First-principles data

RPBE on r2SCAN+rVV10 geometries run on a shorted capacitor of tetragonal (P4mm) PbTiO3 (001) between Pt(001) electrodes, 17 cation planes thick, ending in PbO, fcc Pt strained to fit the film, abrupt single-domain model, with Sr in place of all the outermost cations at its top interface (remark: not checked against measurements) finished: energy difference between the polarities (polarized up minus down) = 1.00 J/m²
spin-polarized r2SCAN+rVV10 on geometries relaxed without spin run on wurtzite Al0.67Sc0.33N(0001) film sandwiched between two Pt(111) electrodes under short-circuit boundary conditions, 8 cation planes thick, ordered alloy with zigzag chains of the rarer cation, fcc Pt strained to fit the film, single domain, with 1 N added for each outermost cation at its top interface (remark: not checked against measurements; an interface reacted) finished: energy difference between the polarities (polarized up minus down) = -1.34 J/m²